AlGa$_{3}$O$_{4}$F$_{4}$ (space group P3m1, trigonal)
functional: rVV10
cell volume per atom: 12 Å^3/atom